{"formula": "ZrSiGe", "sg": "No. 6", "xc": "r2SCAN", "bulk modulus B [GPa]": 123}
{"formula": "Ba2SrIrO6", "sg": "No. 12", "xc": "MS0", "remark": "doubtful: it includes the strain energy of another functional's geometry", "formation energy referenced to the C2/m phases of Ba3IrO6 and Sr3IrO6 [meV per atom]": -56.08}
{"formula": "Mg3Y3IrZn2", "sg": "P-62m", "xc": "PBEsol", "bulk modulus B [GPa]": 64}
{"formula": "CdGaSbTe", "sg": "No. 160", "xc": "PBEsol", "volume per atom [Å³ per atom]": 31.2}